| formula | case | theory | remark | activation barrier (from the adsorbed state) [eV] | transition-state energy (relative to the separated reactants) [eV] | reverse barrier (from the adsorbed products) [eV] | overall barrier (largest rise from any state to a later one, desorption included) [eV] |
|---|---|---|---|---|---|---|---|
| crystalline SiO₂ in the α-cristobalite form, (101) face, with 4.9 F atoms/nm² | ligand transfer F* + CF3COOH → CF3COO* + HF, which hands CF3COO to a top Si atom (originally bonded to 3 O and 1 F), A = 1.63 nm² per surface cell | HSE06-D3(BJ)//r2SCAN+rVV10 | r2SCAN+rVV10 missed its lab check on barriers | 1.23 | 0.80 | 0.09 | 1.23 |